DFT results

Calculations on a sheet of HfZr2TiSe8 (space group P2/m) (1 layer) with LDA (remark: doubtful: the gap is so narrow that the bands may be crossed or inverted) yield a theoretical band gap of 0.12 eV.
Calculations on the (100) surface of Mn$_2$Sb (space group P4/nmm) (9.7 Å thin film) with MACE-MPA-0 (machine-learned potential) (remark: not the ground state) yield a surface energy per unit area of 1.04 J/m^2.
Calculations on the (100) surface of stishovite (SiO$_2$) (4.2 Å thin film) with non-SCC DFTB (tight binding) yield a surface energy per unit area of 0.93 J/m^2. Experimentally, SiO2 (phase not stated) has a mean surface energy of 0.287 J/m² (surface free energy in vacuo).
With LDA, we obtain for the (110) surface of rock-salt CaSe (space group Fm$\bar{3}$m) (12.5 Å thin film) a surface energy per unit area of 1.01 J/m^2.
Calculations on Sc4Al3Ru (space group Im-3m) with PET-OMat-S (machine-learned potential) yield an atomic volume of 18.5 Å^3/atom.
Calculations on the (001) surface of Mg$_2$ZnO$_3$ (space group Immm) (9.1 Å thin film) with LDA yield a CBM depth below vacuum of 3.44 eV.
With PBE0@PBE, we obtain for the (110) surface of zinc-blende GaN (11.3 Å thin film) a CBM depth below vacuum of 3.73 eV. Experimentally, GaN (wurtzite, P63mc) has an electron affinity of 4.1 eV (298 K).
With r2SCAN+D3(BJ), we obtain for P substituting for C (site 3 of 10) in TiSiC2 (space group Cm) (1 in 20) (remark: doubtful: it includes the strain energy of another functional's geometry) a substitutional energy of 1.54 eV.
Calculations on the (001) surface of HfZr2N3 (space group Immm) (14.4 Å film) with GGA-PBE yield a workfunction of 2.75 eV.
Calculations on nickel replacing gallium in Ga$_2$AlAs$_3$ (space group I$\bar{4}$m2) (substituted fraction x = 1/10) with GGA-PBE yield a substitutional energy of 1.75 eV.
With GGA-PBE, we obtain for carbon replacing nitrogen (site 2 of 6) in TaVN$_2$ (space group Cm) (8.33% C-doped) an electronic density of states near the Fermi level (within about 0.4 eV) of 0.200 states/eV per atom.
Calculations on CdHgZnS3 (space group Cm) with Stillinger-Weber (force field) yield a min. optical phonon freq. at Γ (imag. as negative) of 80.55 cm-1.